DFT results

Calculations on Rb2MnNp2S6 [C2/m] with r2SCAN+rVV10 yield a number of electrons in occupied 4p states per Rb atom of 6.0, a centroid of the occupied Rb 4p PDOS (E_VBM = 0) of -10.80 eV, a number of electrons in occupied 3d states per Mn atom of 5.3, a centroid of the occupied Mn 3d PDOS (E_VBM = 0) of -2.57 eV, a number of electrons in occupied 6d states per Np atom of 2.3 and a number of electrons in occupied 5f states per Np atom of 3.9.